First-principles data

GGA-PBEsol run on scandium trialuminide [Pm-3m], randomly distributed Sc vacancies, 5.8 per 100 lattice sites, or 23% of the Sc sites finished: typical nearest-neighbour Sc–Sc separation = 4.01 Å, typical d_NN(Sc→Al) = 2.84 Å, typical nearest-neighbour Al–Al separation = 2.79 Å